α-cristobalite SiO2(101) with 4.9 single silanols per nm², ordered monolayer of the silanetriol C11H24O3Si (O-H* + R-Si(OH)3 → O-Si(OH)2R* + H2O, R = undec-10-enyl), 2.45 molecules per nm², 1 per cell / r2SCAN+rVV10 on rev-vdW-DF2 geometries (remark: this kind of calculation missed its lab check; such changes were mostly too negative; the silanes aren't cross-linked) / work function shift ΔΦ on coating (vacuum-level step, excluding band bending) 0.17 eV
bare Ru(0001), ordered monolayer of the alcohol C8H18O (R-OH → RO* + ½ H2, R = octyl), 3.97 molecules per nm², 1 per cell / r2SCAN+rVV10 on rev-vdW-DF2 geometries (remark: this kind of calculation missed its lab check; such changes were mostly too negative) / work-function modification Δϕ due to the coating -1.89 eV
pristine α-Al2O3(0001), ordered monolayer of the carboxylic acid C12H22O2 (R-COOH → RCOO* + H*, R = undec-10-enyl, H* on a surface anion), 2.56 molecules per nm², 1 per cell / BEEF-vdW on rev-vdW-DF2 geometries (remark: this kind of calculation missed its lab check; such changes were mostly too negative) / work function shift ΔΦ on coating (vacuum-level step, excluding band bending) -1.02 eV
WO3(001) (monoclinic, clean surface), ordered monolayer of the phosphonic acid C8H19O3P (R-PO(OH)2 → RPO3H* + H*, R = octyl, H* on a surface anion), 3.69 molecules per nm², 2 per cell / BEEF-vdW on rev-vdW-DF2 geometries (remark: this kind of calculation missed its lab check; such changes were mostly too negative; protons moved, so the layer isn't quite the equation's product) / work function shift ΔΦ on coating (vacuum-level step, excluding band bending) -2.06 eV
unmodified Cu2O (111) surface, ordered monolayer of the sulfonic acid C10H5F17O3S (R-SO3H → RSO3* + H*, R = 1H,1H,2H,2H-perfluorodecyl, H* on a surface anion), 3.23 molecules per nm², 1 per cell / r2SCAN+rVV10 on rev-vdW-DF2 geometries (remark: this kind of calculation missed its lab check; such changes were mostly too negative; a non-stoichiometric surface may be more stable; includes a rearrangement of the surface) / work function shift ΔΦ on coating (vacuum-level step, excluding band bending) 0.42 eV
bare Co(0001), ordered monolayer of the amine C8H19N (R-NH2 → RNH2*, R = octyl), 3.81 molecules per nm², 1 per cell / optB88-vdW on rev-vdW-DF2 geometries (remark: this kind of calculation missed its lab check; such changes were mostly too negative; noisy by about 0.05 eV) / work-function modification Δϕ due to the coating -2.57 eV
clean silver (111) surface, ordered monolayer of the thiol C12H10S (R-SH → RS* + ½ H2, R = biphenyl-4-yl), 4.63 molecules per nm², 2 per cell / optB88-vdW on rev-vdW-DF2 geometries (remark: this kind of calculation missed its lab check; without the metal adatoms that real thiolates bind; such changes were mostly too negative; noisy by about 0.05 eV) / work-function modification Δϕ due to the coating -0.66 eV
clean copper (111) surface, ordered monolayer of the carboxylic acid C11H5F17O2 (R-COOH → RCOO* + ½ H2, R = 1H,1H,2H,2H-perfluorodecyl), 3.64 molecules per nm², 2 per cell / r2SCAN+rVV10 on rev-vdW-DF2 geometries (remark: this kind of calculation missed its lab check; such changes were mostly too negative) / work-function modification Δϕ due to the coating 1.09 eV